{"formula": "Ga3O6Rh", "sg": "C2/m", "xc": "HSE06", "computed energy gap [eV]": 3.2}
{"formula": "Bi2Ge3O9", "sg": "P63/m", "xc": "a fit to the RPA's screening (on r2SCAN's bands)", "screening parameter μ [Å⁻¹]": 1.30}
{"formula": "Ge2Na2O5", "sg": "Pbca", "xc": "r2SCAN", "mean atomic volume [Å3/atom]": 13}
{"formula": "AuGaTe2", "sg": "I-42d", "xc": "HSE06", "remark": "without spin-orbit coupling", "computed energy gap [eV]": 0.2}
{"formula": "Ge3Li4Mg4Se12", "sg": "Pc", "xc": "r2SCAN", "formation energy per atom [eV/atom]": -1.0}
{"formula": "Ti6C5H", "sg": "C2/m", "case": "non-spin-polarized", "xc": "r2SCAN", "mean atomic volume [Å3/atom]": 10}
{"formula": "O8PbSn3", "sg": "Cmmm", "xc": "r2SCAN", "theoretical density [g/cm^3]": 7.61, "energy above the convex hull of competing phases [meV per atom]": 10, "cohesive energy per atom [eV/atom]": 4.54}
{"formula": "SeTeTh", "sg": "Pnma", "xc": "r2SCAN", "magnetic moment per atom [μB per atom]": 0.0}
{"formula": "In17N12", "sg": "P-4m2", "xc": "r2SCAN+rVV10", "magnetic moment per atom [μB per atom]": 0.0}
{"formula": "O3Rb2Sn", "sg": "Cmcm", "xc": "r2SCAN", "formation energy per atom [eV/atom]": -1.8}
{"formula": "Ge4Ra3Se", "sg": "I4/mcm", "xc": "r2SCANh", "magnetic moment per atom [μB per atom]": 0.0}
{"formula": "Co2Rh", "sg": "C2/m", "xc": "r2SCAN", "theoretical density [g/cm^3]": 10.13, "energy above the convex hull of competing phases [meV per atom]": 10, "cohesive energy per atom [eV/atom]": 4.98, "DOS at the Fermi level [per eV per atom]": 0.78}